When 3C-SiC (F-43m) with In on 3.12% of the C sites (1.5×10²¹ cm⁻³) (periodic array of neutral dopants, at the undoped r2SCAN lattice, no spin-orbit coupling) is calculated with TASK on r2SCAN geometries (remark: not checked against measurements), the calculated mean energy of the majority-spin In p level in the gap (above the valence band edge) is 1.62 eV, the calculated bottom of the majority-spin In p level in the gap (above the valence band edge) is 1.25 eV, the calculated top of the majority-spin In p level in the gap (above the valence band edge) is 1.92 eV, the in-gap In p-level filling (majority spin) is 100 % and the share on In of the majority-spin In p level in the gap is 31 %.
We ran TASK on r2SCAN geometries on 4H-SiC (P63mc) with a substitutional In concentration of 1.0×10²¹/cm³ (2.08% of C lattice sites) (periodic array of neutral dopants, site beside 4 Si (hexagonal), at the undoped r2SCAN lattice, site symmetry 3m, no spin-orbit coupling) (remark: not checked against measurements; another form is close in energy, and other methods may prefer it) and found that its calculated mean energy of the majority-spin In p level in the gap (above the valence band edge) is 1.41 eV, its calculated bottom of the majority-spin In p level in the gap (above the valence band edge) is 1.25 eV, its calculated top of the majority-spin In p level in the gap (above the valence band edge) is 1.54 eV, its in-gap In p-level filling (majority spin) is 100 % and its share on In of the majority-spin In p level in the gap is 32 %.